With r²SCAN, we obtain for germanium atom replacing aluminum at the Σ3 [1-10](111) symmetric tilt grain boundary in NiAl of CsCl type (solute on the most highly compressed Al site, 0.57 nm² of boundary per solute atom) (remark: not checked against measurements) a segregation energy from a substitutional site in bulk NiAl (negative if bound) of -0.17 eV.